DFT results

Formula	Case	Theory	Remark	Result
clean m-HfO2(001)	surface Hf atom (bonded to 6 O, and to Cl of the adsorbate; 1.2 Å below the adsorbate-free surface's top heavy atom) beside reacted SiCl4 (split into Cl3Si (on Hf and O) and Cl (on Hf)), adsorbate coverage of 0.95 per nm²	r2SCAN ΔSCF on r2SCAN+rVV10 geometries	its lab check passed, but had no case like this; the surface is metastable, as it has a lower form; includes a rearrangement of the slab; other products may be lower; less sure for a transition metal in a compound	XPS chemical shift of Hf 4f7/2 from the substrate component 0.41 eV; initial-state component of the Hf 4f7/2 binding energy shift with respect to the substrate line 0.34 eV; final-state term of ΔEB(Hf 4f7/2) relative to the substrate peak 0.07 eV
silanol-terminated SiO2 (α-cristobalite, (101) face) with 4.9 single ≡Si–OH sites per nm²	Hf atom (in C4H11HfO2; bonded to H and 2 O, and to 2 O of the surface) of the adsorbed product of the step O-Hf(OEt)3* → O-HfH(OEt)2* + MeCH=O (earlier: Hf(OEt)4 monomer binds at O-H and loses OEt as EtOH), adsorbate coverage of 0.61 per nm²	r2SCAN ΔSCF on r2SCAN+rVV10 geometries	not checked against measurements; the product may have lower forms; less sure for a transition metal in a compound	core-level Hf 4f7/2 binding-energy shift (relative to Hf bonded to 4 O in gaseous Hf(OEt)4) 0.50 eV; initial-state part of the Hf 4f7/2 shift (relative to Hf bonded to 4 O in gaseous Hf(OEt)4) 1.10 eV; final-state (screening) part of the Hf 4f7/2 shift (relative to Hf bonded to 4 O in gaseous Hf(OEt)4) -0.60 eV